DFT results

Q: What does DFT-r2SCAN give for CdRh₂SnSe₄ in P2/m (ISPIN = 1)?
A: The volume is 20.5 A^3/atom.

Q: What does DFT-r2SCAN give for NaEu(CO3)2 in R-3?
A: The volume is 12.4 A^3/atom.

Q: What does DFT-PBE give for KMgP in P4/nmm?
A: The volume is 25.4 A^3/atom.

Q: What does DFT-r2SCAN give for YPaO₄ in C2/m?
A: The volume is 12.9 A^3/atom.